compound	space group	case	functional	remark	result
bare amorphous HfO2	-	etch step SOCl2(g) → Cl (on 1 Hf) + SOCl (on 1 Hf and 1 O) (SOCl2 breaking its S-Cl bond), 1.19 nm² cell	ωB97M-V//r2SCAN+rVV10	not checked against measurements; one patch of a glass that a learned potential made	intrinsic barrier from the adsorbed state 0.45 eV; relative energy of the transition state, with the separated reactants as zero -0.99 eV; backward reaction barrier 2.16 eV
alpha-quartz SiO2	P3221	Mg on Si's site next to S on O's site, charge 0	r2SCAN meta-GGA	such values missed their lab check	defect-induced change in the 1s binding energy of one oxygen atom 3.4 Å from the center of the defect (initial-state model, relative to the perfect crystal) 0.58 eV; defect-induced change in the 2p binding energy of one silicon atom 3.4 Å from the center of the defect (initial-state model, relative to the perfect crystal) -1.11 eV; initial-state O 1s core-level binding-energy shift relative to the perfect crystal (single atom 3.5 Å from the defect center, lower value of the 2 inequivalent sites at that distance) 0.25 eV; initial-state O 1s core-level shift (CLS, binding-energy scale) from pristine bulk for one atom in the shell 3.5 Å from the defect center, higher in value of the shell's 2 site classes 0.99 eV; defect-induced change in the 1s binding energy of one oxygen atom 3.9 Å from the center of the defect (initial-state model, relative to the perfect crystal) 0.68 eV; defect-induced change in the 1s binding energy of one oxygen atom 4.1 Å from the center of the defect (initial-state model, relative to the perfect crystal) -0.01 eV
Zn–F bond cleavage in adsorbed ZnF on Mo(110), leaving Zn* and F*	-	-	optB88-vdW//rev-vdW-DF2	the same calculation in rev-vdW-DF2 missed its lab check; the saddle is mainly another motion than the bond's breaking	reaction barrier measured from the adsorbed reactant 0.04 eV
Y3Rh2Si3	Cmcm	r2SCAN-relaxed structure, a < b < c	HSE06 + Boltzmann transport with a constant mean free path	not checked against measurements	relative resistivity change in a transverse magnetic field (orbital effect, averaged over three axes, B times mean free path of 100 T nm) 1.8 %; relative resistivity change in a transverse magnetic field (orbital effect, averaged over three axes, B times mean free path of 1000 T nm) 60 %; relative resistivity change from orbital motion in a longitudinal magnetic field, averaged over three axes at Bℓ = 100 T nm 0.68 %; relative resistivity change from orbital motion in a longitudinal magnetic field, averaged over three axes at Bℓ = 1000 T nm 12 %
Cu(acac)2 adsorbed on Al-terminated θ-CuAl2(001) precovered with 10.9 O per nm²	-	1.83 nm² cell, acac: acetylacetonate	rev-vdW-DF2	the surface itself rearranges; the layer rearranges into a lower form than its reference; an adsorbed state may be short-lived; it may split as it lands	closest Cu(ads)–Al(surf) contact 2.99 Å; closest O(ads)–Al(surf) contact 1.81 Å; longest C-C bond length in the adsorbate 1.49 Å; longest copper-oxygen bond length in the adsorbate 2.15 Å; longest carbon-oxygen bond length in the adsorbate 1.36 Å
amorphous Ga2O3	-	O atom (neighbours Ga at 2.11 Å (which has 5 O), Ga at 2.13 Å (5 O), Ga at 2.24 Å (6 O); H at 0.979 Å; 0.98 Å from the defect) at interstitial H (charge 0; as a hydroxyl; nearest metals Ga at 2.2 Å, Ga at 2.6 Å, Ga at 2.7 Å, Ga at 2.7 Å and Ga at 2.7 Å)	LAK on r2SCAN geometries	a learned potential made the glass; this form is never the stable one in HSE06	spin-up minus spin-down s-electron count in the atomic PAW sphere 0.004 electrons; p-electron spin moment of the atom within its PAW sphere 0.056 electrons
C3H4N2 binding to [Co(C3H4N2)(H2O)5]²⁺ in water (giving [Co(C3H4N2)2(H2O)4]²⁺ + H2O)	-	ligand, in any protonation state: imidazole	LC-ωPBE-D3(BJ)/SMD//B3LYP-D4 with no outer waters	the same calculation in ωB97M-V/SMD missed its lab check; the method's mean absolute error on like measurements is 8.8 log units	log₁₀ K_bind (25 °C) 4.6
CH3C(CH2)(CH3)NH2(ads) → CH3C(CH2)CH3(ads) + NH2(ads) on Cu(111)	-	-	harmonic transition-state theory on RPBE//rev-vdW-DF2	-	log10 of the forward rate coefficient in s⁻¹ at 200 °C 4.6; log10 of the forward rate coefficient in s⁻¹ at 300 °C 6.4; log10 of the forward rate coefficient in s⁻¹ at 400 °C 7.7; base-10 logarithm of the per-site reverse rate constant in s⁻¹ at 300 °C and unit coverages 4.5
adsorbate-free wurtzite-type ZnO(10-10)	-	O atom (in ClMoO2; bonded to Mo) of the adsorbed product of the step MoO2Cl2 → MoO2Cl* + Cl*, adsorbed at a surface density of 0.75 × 10¹⁴ per cm²	r2SCAN on r2SCAN+rVV10 geometries	the product may have lower forms; less sure, as electrons probably drifted into a level that the hole pulls down	final-state partial charge on O from Bader analysis, including the charge of the core hole -0.48 e; extra electrons in the adsorbate's Bader volumes with the core hole relative to the ground state (overestimate of charge transfer) 0.50
a free-standing (001) film of 6 cation layers cut from polar orthorhombic (Pca21) Hf0.5Zr0.5O2	-	polar axis c, Hf and Zr in alternate planes, with 1 × (O replaced by 2 F) on each face per 26 Å² cell, faces named by its polarization as cut	PBEsol on r2SCAN+rVV10 geometries	not checked against measurements; the film left that phase as it relaxed, and what it became depends on the search	slab excess energy over the bulk crystal and isolated HF and H2O at 0 K, divided by the combined area of both faces 0.011 J/m2; ΔE vs. bulk m-phase (P21/c) and free HF and H2O at 0 K 58.8 meV per cation; electron potential energy in vacuum outside the positive polar surface minus that outside the negative one -0.16 eV
InGaZnO4 quenched into the amorphous state at 3 K ps⁻¹	-	O atom (bonded to 1 In, 2 Ga and 1 Zn at 1.84 to 2.43 Å), sample 4, generated by quenching, no defect introduced	r2SCAN meta-GGA	such values missed their lab check; a learned potential made the glass	C_Q (e²qQ/h) of ¹⁷O 3.52 MHz; ηQ 0.40
CdS	P63mc	I2 stacking fault on (0001), under 2% tensile biaxial strain in the plane	HSE06 on r2SCAN geometries	-	change in electron potential energy across the fault in the direction of the cation face -0.133 eV
gaseous tris(dimethylamido)aluminium dimer ([Al(NMe2)3]2)	-	Al atom (bonded to 4 N; one of 2 alike), isolated molecular species	RPBE ΔSCF on r2SCAN+rVV10 geometries	its lab check passed, but lacked some of these elements	Al 2p3/2 binding energy shift relative to Al bonded to 3 Cl in gas-phase AlCl3 -4.08 eV
gaseous Ru(CO)3	-	name: tricarbonylruthenium	ωB97M-V//ωB97X-D3(BJ)	-	Ru(4d) character of the attached electron's orbital at the anion's equilibrium geometry 35 %; C(2p) character of the attached electron's orbital at the anion's equilibrium geometry 29 %; O(2p) character of the attached electron's orbital at the anion's equilibrium geometry 12 %; C(2s) character of the attached electron's orbital at the anion's equilibrium geometry 11 %; fraction of the relaxed anion's excess-electron orbital outside the occupied free-atom shells 10 %; RMS orbital radius of the additional electron in the relaxed negative ion 1.9 Å
gaseous In(SiCl3)(CH3)2	-	-	ωB97X-D3(BJ)	-	dipole moment 3.36 D
[FeF2(OH)(H2O)]- in aqueous media	-	distorted tetrahedral, quintet	B3LYP-D4/C-PCM with no outer waters	-	O–H bond length for the most positively charged H 0.971 Å; zero-point energy 100.6 kJ/mol; CN_Fe 4